DFT results

| Formula | Symmetry | Case | Functional | Isotropic ¹¹B hyperfine coupling constant [MHz] | A_dip(¹¹B) (A∥ = A_iso + 2A_dip) [MHz] | ¹¹B quadrupolar coupling constant CQ [MHz] | net unpaired spin inside the atomic Voronoi polyhedron [electrons] |
|---|---|---|---|---|---|---|---|
| BN | F-43m | Co on B's site, charge 0, spin 1, about Cs symmetry, nucleus: B with 4 N at 1.55 to 1.58 Å, 2.58 Å from the atom with the most spin, mean of 2 alike | PBEsol on HSE06 geometries | 0.69 | 1.16 | -0.21 | 0.005 |